When the Tl(0001)/Sc2O3(110) interface is calculated with r²SCAN+rVV10, the equilibrium interface separation deq is 2.48 angstrom.
When In(101) on AlF3(01−12) (rhombohedral trifluoride structure) is calculated with r²SCAN+rVV10, the equilibrium interface separation deq is 2.57 angstrom.
We ran r²SCAN+rVV10 on the W(110)/TeO2(101) interface and found that its equilibrium interface separation deq is 1.57 angstrom.
We ran r²SCAN+rVV10 on the Ag(111)/Hf-ended SrHfO3(101) interface and found that its equilibrium interface separation deq is 2.31 angstrom.
We ran r²SCAN+rVV10 on the Li(110)/MgAl2O4(001) interface and found that its equilibrium interface separation deq is 1.88 angstrom.
When the Ag(001)/LiAlO2(100) interface is calculated with r²SCAN+rVV10, the equilibrium interface separation deq is 2.59 angstrom.
When the Pd(111)/YOF(0001) interface is calculated with r²SCAN+rVV10, the equilibrium interface separation deq is 2.43 angstrom.
When Ir(111) on Ga2O3(100) (β-gallia structure) is calculated with r²SCAN+rVV10, the equilibrium interface separation deq is 2.33 angstrom.
When the Cd(0001)/LiTaO3(10−10) interface is calculated with r²SCAN+rVV10, the equilibrium interface separation deq is 2.56 angstrom.
When the Ce(111)/TiSi(001) interface is calculated with r²SCAN+rVV10, the equilibrium interface separation deq is 2.16 angstrom.
We ran r²SCAN+rVV10 on the Co(0001)/LiCl(110) interface and found that its equilibrium interface separation deq is 2.37 angstrom.
When the Sc(0001)/LaScO3(010) interface is calculated with r²SCAN+rVV10, the equilibrium interface separation deq is 1.19 angstrom.
We ran r²SCAN+rVV10 on the Pd(111)/anatase-type TiO2(001) interface and found that its equilibrium interface separation deq is 1.97 angstrom.
When the Cu(111)/YOF(0001) interface is calculated with r²SCAN+rVV10, the equilibrium interface separation deq is 2.43 angstrom.
We ran r²SCAN+rVV10 on the Sb(0001)/HfGeO4(112) interface and found that its equilibrium interface separation deq is 1.71 angstrom.
We ran r²SCAN+rVV10 on the W(110)/La2SiO5(100) interface and found that its equilibrium interface separation deq is 2.26 angstrom.
When the Sr(111)/AlN(10−10) interface is calculated with r²SCAN+rVV10, the equilibrium interface separation deq is 2.09 angstrom.
We ran r²SCAN+rVV10 on the Pd(111)/LiTaO3(11−20) interface and found that its equilibrium interface separation deq is 1.72 angstrom.
We ran r²SCAN+rVV10 on the Cu(111)/LaPO4(010) interface and found that its equilibrium interface separation deq is 2.06 angstrom.
When Cu3Au(111) on SrF2(111) (fluorite structure) is calculated with r²SCAN+rVV10, the equilibrium interface separation deq is 2.37 angstrom.
When Ir(111) on Hf-ended SrHfO3(101) (orthorhombic perovskite structure) is calculated with r²SCAN+rVV10, the equilibrium interface separation deq is 2.16 angstrom.
We ran r²SCAN+rVV10 on the Ni(111)/Y2Si2O7(111) interface and found that its equilibrium interface separation deq is 1.71 angstrom.
We ran r²SCAN+rVV10 on the Ni(001)/BiOCl(001) interface and found that its equilibrium interface separation deq is 2.14 angstrom.
We ran r²SCAN+rVV10 on the Pd(111)/Ta2C(01−12) interface and found that its equilibrium interface separation deq is 1.79 angstrom.